Simulation summary

We ran DFT-HSE06 on BaInO$_6$SrV (No. 216) (using the BaSrCoVO$_6$ cell parameters) and found that its calculated minimum direct energy gap is 3.691 eV. We ran DFT-PBEsol on Lu$_2$NbO$_8$Ta (No. 2) and found that its volume per atom is 11.7 A^3/atom. When Ni$_7$ScZr (No. 8) is calculated with DFT-r2SCAN, the E$_{form}$ is -0.39 eV per atom. When RuZrWN2 (R3m) is calculated with PET-OMat-S (machine-learned potential), the volume per atom is 12.2 A^3/atom. We ran SCAN on CdGa4Sb4S (R3m) (+0.8% uniaxial strain along [11-20]) (remark: doubtful: the gap is so narrow that the bands may be crossed or inverted) and found that its calculated bandgap is 0.02 eV. When CGeN$_2$ (No. 194) is calculated with r2SCAN0, the calculated bandgap is 1.59 eV. When Cu$_3$FeTi$_4$ (No. 123) is calculated with DFT-PBEsol, the aggregate shear-wave velocity V$_S$ is 2.391 km s⁻¹ and the elastic Debye temperature θ$_D$ is 337.0 K. We ran DD-RSH-CAM on CGd$_2$N$_2$O$_2$ (No. 164) (+1.5% biaxial (0001) strain at constant perpendicular cell length) and found that its calculated bandgap is 5.76 eV. We ran DFT-PBEsol on Pt5Cu (P-6m2) and found that its density of states N(E) averaged over approximately E$_F$ ± 0.2 eV is 1.314 states/eV per atom. We ran DFT (LDA) on Zr2I4BrCl (Pm) (at 1.5 GPa) and found that its density of states N(E) averaged over approximately E$_F$ ± 0.2 eV is 0.436 states/eV per atom. When NpH2 (Fm-3m) (+1.6% biaxial strain in the (001) plane) is calculated with TASK (remark: not the ground state), the total magnetic moment per atom is 1.48 μ_B/atom. When Pb$_3$Se$_3$SnTe (No. 38) is calculated with DFT-r2SCAN, the volume per atom is 30.2 A^3/atom.